| Compound | Symmetry | Case | experiment | Method | Remark | m<sub>e</sub>* [m0] |
|---|---|---|---|---|---|---|
| Be<sub>3</sub>Zn<sub>3</sub>S<sub>4</sub>Se<sub>2</sub> | Cm, monoclinic | uniaxial strain ε = +0.5% along [001] | - | GLLB-SC | - | 0.24 |
| Li2NbVF6 | R3 | +1.12% shear strain between [0001] and [11-20] | - | PBEsol | doubtful | 2.47 |
| NaBiS<sub>2</sub> | R-3m, rhombohedral | - | - | PW91 | - | 0.25 |
| AlB<sub>3</sub>N<sub>4</sub> | Pmm2, orthorhombic | at 1.5 gigapascals | - | vdW-DF2 | - | 1.00 |
| Ce<sub>3</sub>ZrO<sub>8</sub> | C2/m, monoclinic | - | - | PBEsol | doubtful | 7.22 |
| MoS<sub>2</sub> | - | sheet, +3% uniaxial strain along the shortest lattice vector | - | GFN1-xTB (tight binding) | - | 0.52 |
| InSbSeTe2 | - | sheet | - | r2SCAN | - | 0.30 |
| ordered Hg<sub>0.2</sub>Zn<sub>0.8</sub>S | R3m, rhombohedral | - | - | PBEsol | - | 0.13 |
| thortveitite-type Zn<sub>2</sub>V<sub>2</sub>O<sub>7</sub> | - | - | - | LDA | doubtful | 1.30 |
| Pb2TiSnO6 | P4mm | -3.6% uniaxial strain along [001], other dimensions held | - | LDA | - | 0.43 |
| ordered Mg<sub>0.5</sub>Zn<sub>0.5</sub>O | R3m, rhombohedral | - | - | PBEsol | - | 0.24 |
| 4H-SiC | P6<sub>3</sub>mc, hexagonal | uniaxial strain ε = +3% along [0001] | unstrained SiC (4H, P63mc): electron mass 0.36 m_e (300 K) | r2SCAN | - | 0.34 |
| LuPb<sub>2</sub>NbO<sub>6</sub> | P4/mmm, tetragonal | - | - | r2SCAN | doubtful | 0.50 |
| CaSnHf<sub>2</sub>O<sub>6</sub> | P4/mmm, tetragonal | - | - | PBEsol | doubtful | 0.71 |
| PbSb2Te4 | - | sheet | - | PBEsol | - | 0.09 |
| YLuSi<sub>2</sub>O<sub>7</sub> | C2, monoclinic | with the lattice vectors of LuInSi<sub>2</sub>O<sub>7</sub> | - | r2SCAN | - | 0.49 |